First-principles data

r²SCAN gives orthorhombic Zr5C4O (No. 71) an unscreened Drude plasma energy of 4.48 eV, a smallest principal value of unscreened ħω_p of 2.93 eV, a lowest plasmon energy ħω_pl of 16.38 eV, a fraction of incident sunlight absorbed by an opaque specimen of 52 %, a fraction of daylight transmitted by a 10-nm-thick film of 55 % and a hyperbolic spectral bandwidth Δ(ħω) of 0.00 eV. r²SCAN gives rhombohedral Na-Au-Ga compound Na6Au2Ga (No. 166) a λ_dip (reflectance) of 550 nm and a minimum reflectance of the dip of 35 %.